Simulation summary

Compound, Case, Theory, Remark, Result
formation of Nb(N(CH3)2)I4 and SiH3I from NbI5 and SiH3N(CH3)2 by gas-phase ligand exchange, -, transition-state theory with Eckart tunneling on r2SCAN-D4//ωB97X-D3(BJ), not checked against measurements, log10 of the high-pressure-limit rate constant (cm³ molecule⁻¹ s⁻¹) at 100 °C -25.8; log10 of the high-pressure-limit rate constant (cm³ molecule⁻¹ s⁻¹) at 200 °C -23.9; log10 of the high-pressure-limit rate constant (cm³ molecule⁻¹ s⁻¹) at 300 °C -22.6; log10 of the high-pressure-limit rate constant (cm³ molecule⁻¹ s⁻¹) at 400 °C -21.7
gas-phase reaction Si(CH3)3(NHSi(CH3)3) + cyclo[OSiH2OSiH2OSiH2OSiH2] → Si(CH3)3(NHSiH2OSiH2OSiH2OSiH2OSi(CH3)3), second reactant: a molecular model of a siloxane ring of four Si; surface modeled: silica, transition-state theory with Eckart tunneling on ωB97M-V//ωB97X-D3(BJ), not checked against measurements, log10 of the high-pressure-limit rate constant (cm³ molecule⁻¹ s⁻¹) at 100 °C -34.2; log10 of the high-pressure-limit rate constant (cm³ molecule⁻¹ s⁻¹) at 200 °C -30.7; log10 of the high-pressure-limit rate constant (cm³ molecule⁻¹ s⁻¹) at 300 °C -28.4; log10 of the high-pressure-limit rate constant (cm³ molecule⁻¹ s⁻¹) at 400 °C -26.7
reaction SiH3N(CH3)2(g) + SiHCl3(g) → CH3N(CH3)SiH2SiCl3(g) + H2(g), -, transition-state theory with Eckart tunneling on ωB97M-V//ωB97X-D3(BJ), not checked against measurements, log10 of the high-pressure-limit rate constant (cm³ molecule⁻¹ s⁻¹) at 100 °C -45.7; log10 of the high-pressure-limit rate constant (cm³ molecule⁻¹ s⁻¹) at 200 °C -39.3; log10 of the high-pressure-limit rate constant (cm³ molecule⁻¹ s⁻¹) at 300 °C -35.2; log10 of the high-pressure-limit rate constant (cm³ molecule⁻¹ s⁻¹) at 400 °C -32.2
the gas-phase protolysis Ru(C2H5)Cp(CO)2 + HI → RuCpI(CO)2 + C2H6, -, transition-state theory with Eckart tunneling on PW6B95-D3(BJ)//ωB97X-D3(BJ), the same calculation in ωB97M-V missed its lab check on rates, log10 of the high-pressure-limit rate constant (cm³ molecule⁻¹ s⁻¹) at 100 °C -22.1; log10 of the high-pressure-limit rate constant (cm³ molecule⁻¹ s⁻¹) at 200 °C -20.4; log10 of the high-pressure-limit rate constant (cm³ molecule⁻¹ s⁻¹) at 300 °C -19.3; log10 of the high-pressure-limit rate constant (cm³ molecule⁻¹ s⁻¹) at 400 °C -18.4
bimolecular oxidative-addition reaction between Pt(CH3)2(CO)(g) and H2(g) producing PtH2(CH3)2(CO)(g), -, transition-state theory with Eckart tunneling on CCSD(T)//ωB97X-D3(BJ), "the same calculation in ωB97M-V missed its lab check on rates; needs a change of spin, so may be far slower; may be far slower at low pressure; a path in another spin may be far faster; strong spin-orbit coupling is left out; its basis overbinds saddles with such heavy atoms, so the barrier is probably too low", log10 of the triplet-channel high-pressure limiting rate coefficient in cm³ molecule⁻¹ s⁻¹ at 100 °C -39.4; log10 of the triplet-channel high-pressure limiting rate coefficient in cm³ molecule⁻¹ s⁻¹ at 200 °C -33.5; log10 of the triplet-channel high-pressure limiting rate coefficient in cm³ molecule⁻¹ s⁻¹ at 300 °C -29.5; log10 of the triplet-channel high-pressure limiting rate coefficient in cm³ molecule⁻¹ s⁻¹ at 400 °C -26.8
the gas-phase abstraction Ir(EtCp)(chd) + OH → Ir(cyclo[C(CHCH3)CHCHCHCH])(chd) + H2O, "chd: 1,3-cyclohexadiene", transition-state theory with Eckart tunneling on r2SCAN-D4//ωB97X-D3(BJ), "not checked against measurements; overstated, as the saddle lies below the reactants", log10 of the high-pressure-limit rate constant (cm³ molecule⁻¹ s⁻¹) at 100 °C -9.3; log10 of the high-pressure-limit rate constant (cm³ molecule⁻¹ s⁻¹) at 200 °C -9.3; log10 of the high-pressure-limit rate constant (cm³ molecule⁻¹ s⁻¹) at 300 °C -9.7; log10 of the high-pressure-limit rate constant (cm³ molecule⁻¹ s⁻¹) at 400 °C -10.1
the gas-phase ligand exchange SiH2Cl2 + SiH2Cl2 → SiHCl3 + SiH3Cl, -, transition-state theory with Eckart tunneling on ωB97M-V//ωB97X-D3(BJ), not checked against measurements, log10 of the high-pressure-limit rate constant (cm³ molecule⁻¹ s⁻¹) at 100 °C -38.8; log10 of the high-pressure-limit rate constant (cm³ molecule⁻¹ s⁻¹) at 200 °C -33.6; log10 of the high-pressure-limit rate constant (cm³ molecule⁻¹ s⁻¹) at 300 °C -30.2; log10 of the high-pressure-limit rate constant (cm³ molecule⁻¹ s⁻¹) at 400 °C -27.8
the gas-phase oxygen transfer Ir(C2H4)Cp + N2O → IrO(C2H4)Cp + N2, -, transition-state theory with Eckart tunneling on PBE0-D3(BJ)//ωB97X-D3(BJ), the same calculation in ωB97M-V missed its lab check on rates; spin-contaminated, log10 of the high-pressure-limit rate constant (cm³ molecule⁻¹ s⁻¹) at 100 °C -17.7; log10 of the high-pressure-limit rate constant (cm³ molecule⁻¹ s⁻¹) at 200 °C -17.0; log10 of the high-pressure-limit rate constant (cm³ molecule⁻¹ s⁻¹) at 300 °C -16.4; log10 of the high-pressure-limit rate constant (cm³ molecule⁻¹ s⁻¹) at 400 °C -15.9
gas-phase reaction Si(CH3)3(N(CH3)2) + Si(NH2)4 → Si(CH3)3(NH2) + Si(NH2)3(N(CH3)2), second reactant: a molecular model of an amino group; surface modeled: silicon nitride, transition-state theory with Eckart tunneling on r2SCAN-D4//ωB97X-D3(BJ), not checked against measurements, log10 of the high-pressure-limit rate constant (cm³ molecule⁻¹ s⁻¹) at 100 °C -33.2; log10 of the high-pressure-limit rate constant (cm³ molecule⁻¹ s⁻¹) at 200 °C -29.9; log10 of the high-pressure-limit rate constant (cm³ molecule⁻¹ s⁻¹) at 300 °C -27.7; log10 of the high-pressure-limit rate constant (cm³ molecule⁻¹ s⁻¹) at 400 °C -26.1
abstraction reaction WCl6 + H → WCl5 + HCl in the gas phase, -, transition-state theory with Eckart tunneling on PW6B95-D3(BJ)//ωB97X-D3(BJ), not checked against measurements; a lower saddle may exist; strong spin-orbit coupling is left out, log10 of the high-pressure-limit rate constant (cm³ molecule⁻¹ s⁻¹) at 100 °C -9.6; log10 of the high-pressure-limit rate constant (cm³ molecule⁻¹ s⁻¹) at 200 °C -9.5; log10 of the high-pressure-limit rate constant (cm³ molecule⁻¹ s⁻¹) at 300 °C -9.5; log10 of the high-pressure-limit rate constant (cm³ molecule⁻¹ s⁻¹) at 400 °C -9.4
gas-phase reaction CH3CH2OH + SiF(OSiH3)3 → HF + Si(OSiH3)3(OCH2CH3), second reactant: a molecular model of a fluoride; surface modeled: silica, transition-state theory with Eckart tunneling on ωB97M-V//ωB97X-D3(BJ), not checked against measurements, log10 of the high-pressure-limit rate constant (cm³ molecule⁻¹ s⁻¹) at 100 °C -27.0; log10 of the high-pressure-limit rate constant (cm³ molecule⁻¹ s⁻¹) at 200 °C -24.7; log10 of the high-pressure-limit rate constant (cm³ molecule⁻¹ s⁻¹) at 300 °C -23.2; log10 of the high-pressure-limit rate constant (cm³ molecule⁻¹ s⁻¹) at 400 °C -22.1
gas-phase ligand-exchange reaction AlF3 + Si2H6 → AlHF2 + SiH3SiH2F, -, transition-state theory with Eckart tunneling on ωB97M-V//ωB97X-D3(BJ), not checked against measurements, log10 of the high-pressure-limit rate constant (cm³ molecule⁻¹ s⁻¹) at 100 °C -18.3; log10 of the high-pressure-limit rate constant (cm³ molecule⁻¹ s⁻¹) at 200 °C -17.4; log10 of the high-pressure-limit rate constant (cm³ molecule⁻¹ s⁻¹) at 300 °C -16.7; log10 of the high-pressure-limit rate constant (cm³ molecule⁻¹ s⁻¹) at 400 °C -16.2
the gas-phase reaction Hf(MeCp)2(CH3)2 + HOSiH2OSiH2OH → Hf(OSiH2OSiH2OH)(MeCp)(CH3)2 + MeCpH, second reactant: a molecular model of a pair of neighbouring silanols; surface modeled: silica; MeCpH: 1-methylcyclopentadiene, transition-state theory with Eckart tunneling on PBE0-D3(BJ)//ωB97X-D3(BJ), "not checked against measurements; a proton relay through the neighboring OH wasn't searched, and can be far lower; another of the model's groups binds in the highest saddle, which may lie too low; part of the path wasn't followed, so the barrier may be higher", log10 of the high-pressure-limit rate constant (cm³ molecule⁻¹ s⁻¹) at 100 °C -22.5; log10 of the high-pressure-limit rate constant (cm³ molecule⁻¹ s⁻¹) at 200 °C -21.5; log10 of the high-pressure-limit rate constant (cm³ molecule⁻¹ s⁻¹) at 300 °C -20.7; log10 of the high-pressure-limit rate constant (cm³ molecule⁻¹ s⁻¹) at 400 °C -20.2
the gas-phase oxidative addition Pt(CH3)2(cod) + SiH4 → PtH(SiH3)(CH3)2(cod), "cod: 1,5-cyclooctadiene", transition-state theory with Eckart tunneling on r2SCAN-D4//ωB97X-D3(BJ), the same calculation in ωB97M-V missed its lab check on rates; may be far slower at low pressure, log10 of the high-pressure-limit rate constant (cm³ molecule⁻¹ s⁻¹) at 100 °C -22.8; log10 of the high-pressure-limit rate constant (cm³ molecule⁻¹ s⁻¹) at 200 °C -20.9; log10 of the high-pressure-limit rate constant (cm³ molecule⁻¹ s⁻¹) at 300 °C -19.7; log10 of the high-pressure-limit rate constant (cm³ molecule⁻¹ s⁻¹) at 400 °C -18.7
gas-phase addition Mo((CH3)3CN)2(N(CH3)2)2 + H2O → Mo((CH3)3CNH)((CH3)3CN)(N(CH3)2)2(OH), -, transition-state theory with Eckart tunneling on r2SCAN-D4//ωB97X-D3(BJ), not checked against measurements; may be far slower at low pressure, log10 of the high-pressure-limit rate constant (cm³ molecule⁻¹ s⁻¹) at 100 °C -19.9; log10 of the high-pressure-limit rate constant (cm³ molecule⁻¹ s⁻¹) at 200 °C -18.9; log10 of the high-pressure-limit rate constant (cm³ molecule⁻¹ s⁻¹) at 300 °C -18.1; log10 of the high-pressure-limit rate constant (cm³ molecule⁻¹ s⁻¹) at 400 °C -17.5
protonolysis reaction NbCl5 + (CH3)3CNH2 → Nb((CH3)3CNH)Cl4 + HCl in the gas phase, -, transition-state theory with Eckart tunneling on ωB97M-V//ωB97X-D3(BJ), this method missed its lab check on rates, log10 of the high-pressure-limit rate constant (cm³ molecule⁻¹ s⁻¹) at 100 °C -19.6; log10 of the high-pressure-limit rate constant (cm³ molecule⁻¹ s⁻¹) at 200 °C -18.6; log10 of the high-pressure-limit rate constant (cm³ molecule⁻¹ s⁻¹) at 300 °C -17.9; log10 of the high-pressure-limit rate constant (cm³ molecule⁻¹ s⁻¹) at 400 °C -17.5
the gas-phase protolysis Si(CH3)3(N(CH3)2) + HI → SiI(CH3)3 + HN(CH3)2, -, transition-state theory with Eckart tunneling on PBE0-D3(BJ)//ωB97X-D3(BJ), "the same calculation in ωB97M-V missed its lab check on rates; overstated, as the saddle lies below the reactants", log10 of the high-pressure-limit rate constant (cm³ molecule⁻¹ s⁻¹) at 100 °C -15.4; log10 of the high-pressure-limit rate constant (cm³ molecule⁻¹ s⁻¹) at 200 °C -15.2; log10 of the high-pressure-limit rate constant (cm³ molecule⁻¹ s⁻¹) at 300 °C -15.1; log10 of the high-pressure-limit rate constant (cm³ molecule⁻¹ s⁻¹) at 400 °C -14.9
gas-phase reaction RuCp2 + SiF(OSiH3)3 → RuCpF + Si(OSiH3)3(cyclo[CHCHCHCHCH]), second reactant: a molecular model of a fluoride; surface modeled: silica, transition-state theory with Eckart tunneling on ωB97M-V//ωB97X-D3(BJ), "not checked against measurements; in ωB97M-V at 300 °C it's limited by the products' separation, so only an upper bound", log10 of the high-pressure-limit rate constant (cm³ molecule⁻¹ s⁻¹) at 100 °C -59.4; log10 of the high-pressure-limit rate constant (cm³ molecule⁻¹ s⁻¹) at 200 °C -48.3; log10 of the high-pressure-limit rate constant (cm³ molecule⁻¹ s⁻¹) at 300 °C -41.1; log10 of the high-pressure-limit rate constant (cm³ molecule⁻¹ s⁻¹) at 400 °C -36.1
the gas-phase abstraction Rh(C2H4)2(acac) + CH3 → Rh(CH3C(O)CHC(CH2)O)(C2H4)2 + CH4, acac: acetylacetonate, transition-state theory with Eckart tunneling on r2SCAN-D4//ωB97X-D3(BJ), not checked against measurements, log10 of the high-pressure-limit rate constant (cm³ molecule⁻¹ s⁻¹) at 100 °C -15.1; log10 of the high-pressure-limit rate constant (cm³ molecule⁻¹ s⁻¹) at 200 °C -14.7; log10 of the high-pressure-limit rate constant (cm³ molecule⁻¹ s⁻¹) at 300 °C -14.3; log10 of the high-pressure-limit rate constant (cm³ molecule⁻¹ s⁻¹) at 400 °C -14.0
gas-phase abstraction Ru(cymene)(tmm) + OH → Ru(cyclo[C(CH(CH3)2)CHCHC(CH2)CHCH])(tmm) + H2O, "cymene: p-cymene, tmm: trimethylenemethane", transition-state theory with Eckart tunneling on ωB97M-V//ωB97X-D3(BJ), "not checked against measurements; overstated, as the saddle lies below the reactants", log10 of the high-pressure-limit rate constant (cm³ molecule⁻¹ s⁻¹) at 100 °C -9.6; log10 of the high-pressure-limit rate constant (cm³ molecule⁻¹ s⁻¹) at 200 °C -10.3; log10 of the high-pressure-limit rate constant (cm³ molecule⁻¹ s⁻¹) at 300 °C -10.8; log10 of the high-pressure-limit rate constant (cm³ molecule⁻¹ s⁻¹) at 400 °C -11.2
"WCl6 + CH3 → WCl5 + CH3Cl (abstraction, gas phase)", -, transition-state theory with Eckart tunneling on CCSD(T)//ωB97X-D3(BJ), "not checked against measurements; overstated, as the saddle lies below the reactants; strong spin-orbit coupling is left out; its basis overbinds saddles with such heavy atoms, so the barrier is probably too low", log10 of the high-pressure-limit rate constant (cm³ molecule⁻¹ s⁻¹) at 100 °C -12.3; log10 of the high-pressure-limit rate constant (cm³ molecule⁻¹ s⁻¹) at 200 °C -12.1; log10 of the high-pressure-limit rate constant (cm³ molecule⁻¹ s⁻¹) at 300 °C -11.9; log10 of the high-pressure-limit rate constant (cm³ molecule⁻¹ s⁻¹) at 400 °C -11.7
the gas-phase ligand exchange RuCp2 + AlH3 → RuHCp + AlH2Cp, -, transition-state theory with Eckart tunneling on PBE0-D3(BJ)//ωB97X-D3(BJ), "not checked against measurements; in ωB97M-V at 300 °C it's limited by the products' separation, so only an upper bound; one step's saddle wasn't found in DFT", log10 of the high-pressure-limit rate constant (cm³ molecule⁻¹ s⁻¹) at 100 °C -43.9; log10 of the high-pressure-limit rate constant (cm³ molecule⁻¹ s⁻¹) at 200 °C -35.8; log10 of the high-pressure-limit rate constant (cm³ molecule⁻¹ s⁻¹) at 300 °C -30.5; log10 of the high-pressure-limit rate constant (cm³ molecule⁻¹ s⁻¹) at 400 °C -26.7
gas-phase ligand-exchange reaction RhCl3 + Al(C2H5)3 → Rh(C2H5)Cl2 + Al(C2H5)2Cl, -, transition-state theory with Eckart tunneling on r2SCAN-D4//ωB97X-D3(BJ), "not checked against measurements; in ωB97M-V at 300 °C it's limited by collisions, so only an upper bound; a ground state's spin is unsure; overstated, as the saddle lies below the reactants; the pair may be trapped as a complex", log10 of the high-pressure-limit rate constant (cm³ molecule⁻¹ s⁻¹) at 100 °C -9.6; log10 of the high-pressure-limit rate constant (cm³ molecule⁻¹ s⁻¹) at 200 °C -9.5; log10 of the high-pressure-limit rate constant (cm³ molecule⁻¹ s⁻¹) at 300 °C -9.5; log10 of the high-pressure-limit rate constant (cm³ molecule⁻¹ s⁻¹) at 400 °C -9.5
the gas-phase abstraction MoO2Br2 + CH3 → MoO2Br + CH3Br, -, transition-state theory with Eckart tunneling on PBE0-D3(BJ)//ωB97X-D3(BJ), not checked against measurements, log10 of the high-pressure-limit rate constant (cm³ molecule⁻¹ s⁻¹) at 100 °C -17.2; log10 of the high-pressure-limit rate constant (cm³ molecule⁻¹ s⁻¹) at 200 °C -16.2; log10 of the high-pressure-limit rate constant (cm³ molecule⁻¹ s⁻¹) at 300 °C -15.6; log10 of the high-pressure-limit rate constant (cm³ molecule⁻¹ s⁻¹) at 400 °C -15.2
protonolysis reaction TaBr5(g) + HI(g) → TaBr4I(g) + HBr(g), -, transition-state theory with Eckart tunneling on PBE0-D3(BJ)//ωB97X-D3(BJ), the same calculation in ωB97M-V missed its lab check on rates, log10 of the high-pressure-limit rate constant (cm³ molecule⁻¹ s⁻¹) at 100 °C -15.1; log10 of the high-pressure-limit rate constant (cm³ molecule⁻¹ s⁻¹) at 200 °C -14.7; log10 of the high-pressure-limit rate constant (cm³ molecule⁻¹ s⁻¹) at 300 °C -14.4; log10 of the high-pressure-limit rate constant (cm³ molecule⁻¹ s⁻¹) at 400 °C -14.2
protonolysis reaction Rh(CH2CHCH2)3 + (CH3)3CNH2 → Rh((CH3)3CNH)(CH2CHCH2)2 + CH3CHCH2 in the gas phase, -, transition-state theory with Eckart tunneling on PBE0-D3(BJ)//ωB97X-D3(BJ), the same calculation in ωB97M-V missed its lab check on rates, log10 of the high-pressure-limit rate constant (cm³ molecule⁻¹ s⁻¹) at 100 °C -27.4; log10 of the high-pressure-limit rate constant (cm³ molecule⁻¹ s⁻¹) at 200 °C -25.1; log10 of the high-pressure-limit rate constant (cm³ molecule⁻¹ s⁻¹) at 300 °C -23.5; log10 of the high-pressure-limit rate constant (cm³ molecule⁻¹ s⁻¹) at 400 °C -22.4
gas-phase oxygen transfer CoCp(CO) + N2O → CoOCp(CO) + N2, -, transition-state theory with Eckart tunneling on r2SCAN-D4//ωB97X-D3(BJ), "the same calculation in ωB97M-V missed its lab check on rates; part of the path wasn't followed, so the barrier may be higher", log10 of the high-pressure-limit rate constant (cm³ molecule⁻¹ s⁻¹) at 100 °C -21.9; log10 of the high-pressure-limit rate constant (cm³ molecule⁻¹ s⁻¹) at 200 °C -20.2; log10 of the high-pressure-limit rate constant (cm³ molecule⁻¹ s⁻¹) at 300 °C -19.0; log10 of the high-pressure-limit rate constant (cm³ molecule⁻¹ s⁻¹) at 400 °C -18.2
gas-phase abstraction MoH2Cp2 + CH3 → MoHCp2 + CH4, -, transition-state theory with Eckart tunneling on ωB97M-V//ωB97X-D3(BJ), not checked against measurements, log10 of the high-pressure-limit rate constant (cm³ molecule⁻¹ s⁻¹) at 100 °C -13.2; log10 of the high-pressure-limit rate constant (cm³ molecule⁻¹ s⁻¹) at 200 °C -13.0; log10 of the high-pressure-limit rate constant (cm³ molecule⁻¹ s⁻¹) at 300 °C -12.8; log10 of the high-pressure-limit rate constant (cm³ molecule⁻¹ s⁻¹) at 400 °C -12.6
gas-phase ligand-exchange reaction In(CH3)3 + Si2H6 → InH(CH3)2 + CH3SiH2SiH3, -, transition-state theory with Eckart tunneling on ωB97M-V//ωB97X-D3(BJ), not checked against measurements, log10 of the high-pressure-limit rate constant (cm³ molecule⁻¹ s⁻¹) at 100 °C -32.2; log10 of the high-pressure-limit rate constant (cm³ molecule⁻¹ s⁻¹) at 200 °C -28.6; log10 of the high-pressure-limit rate constant (cm³ molecule⁻¹ s⁻¹) at 300 °C -26.2; log10 of the high-pressure-limit rate constant (cm³ molecule⁻¹ s⁻¹) at 400 °C -24.5
the gas-phase ligand exchange Pt(MeCp)(CH3)3 + AlH3 → PtH(CH3)3 + AlH2(MeCp), -, transition-state theory with Eckart tunneling on PBE0-D3(BJ)//ωB97X-D3(BJ), not checked against measurements; the pair may be trapped as a complex, log10 of the high-pressure-limit rate constant (cm³ molecule⁻¹ s⁻¹) at 100 °C -17.7; log10 of the high-pressure-limit rate constant (cm³ molecule⁻¹ s⁻¹) at 200 °C -15.4; log10 of the high-pressure-limit rate constant (cm³ molecule⁻¹ s⁻¹) at 300 °C -14.5; log10 of the high-pressure-limit rate constant (cm³ molecule⁻¹ s⁻¹) at 400 °C -14.3
gas-phase reaction WF6 + SiF(OH)(OSiH3)2 → W(OSiF(OSiH3)2)F5 + HF, second reactant: a molecular model of a silanol beside a fluoride; surface modeled: silica, transition-state theory with Eckart tunneling on r2SCAN-D4//ωB97X-D3(BJ), not checked against measurements, log10 of the high-pressure-limit rate constant (cm³ molecule⁻¹ s⁻¹) at 100 °C -23.4; log10 of the high-pressure-limit rate constant (cm³ molecule⁻¹ s⁻¹) at 200 °C -22.0; log10 of the high-pressure-limit rate constant (cm³ molecule⁻¹ s⁻¹) at 300 °C -21.0; log10 of the high-pressure-limit rate constant (cm³ molecule⁻¹ s⁻¹) at 400 °C -20.2
gas-phase oxidative addition Ru(chd)(CO)2 + SiH2Cl2 → Ru(SiH2Cl)(chd)Cl(CO)2, "chd: 1,3-cyclohexadiene", transition-state theory with Eckart tunneling on PBE0-D3(BJ)//ωB97X-D3(BJ), "the same calculation in ωB97M-V missed its lab check on rates; part of the path wasn't followed, so the barrier may be higher; overstated, as the saddle lies below the reactants; may be far slower at low pressure", log10 of the high-pressure-limit rate constant (cm³ molecule⁻¹ s⁻¹) at 100 °C -14.0; log10 of the high-pressure-limit rate constant (cm³ molecule⁻¹ s⁻¹) at 200 °C -14.4; log10 of the high-pressure-limit rate constant (cm³ molecule⁻¹ s⁻¹) at 300 °C -14.7; log10 of the high-pressure-limit rate constant (cm³ molecule⁻¹ s⁻¹) at 400 °C -14.8